First-principles data

formula  space group  theory  ΔHf [eV/atom]
LiGe  P4_2/mmc  DFT (r2SCAN)  -0.21